First-principles data

- β-phase Si3N4 (0001) surface with areal densities of 6.0 NH2/nm² and 6.0 NH/nm², band of the antisymmetric N-H stretch of hydrogen-bonded NH2 bonded to Si (the higher in wavenumber of 2 such; one mode per cell) at the reacting site after the step N-MoF5* + NH3 → N-MoF4(NH2)* + HF (earlier: MoF6 binds at N-H and loses F as HF; one surface proton had also moved), lateral cell size 1.5 nm²: r2SCAN+rVV10 (remark: such values missed their lab check in r2SCAN+rVV10; the product may have lower forms; rough for a hydrogen-bonded group) Morse-estimated fundamental ν01 3496 cm^-1
- α-cristobalite SiO2(101) surface with 4.9 single silanol groups per nm², band of the O-H stretch of weakly hydrogen-bonded OH bonded to Si (the higher in wavenumber of 2 such; 2 modes per cell) at the reacting site before the step O-HfCl3* + N2H4 → O-HfCl2(NHNH2)* + HCl (earlier: HfCl4 binds at O-H and loses Cl as HCl), lateral cell size 1.6 nm²: r2SCAN+rVV10 (remark: such values missed their lab check in r2SCAN+rVV10; rough for a hydrogen-bonded group) Morse-estimated fundamental ν01 3589 cm^-1
- AlN(10-10), with one NH2 on each top Al and one H on each top N, band of the symmetric N-H stretch of weakly hydrogen-bonded NH2 bonded to Al (2 modes per cell) at the reacting site before the step N-H* + SiMe3(NMe2) → N-SiMe3* + HNMe2, 0.9 nm² cell: r2SCAN+rVV10 (remark: rough for a hydrogen-bonded group) Morse-estimated fundamental ν01 3280 cm^-1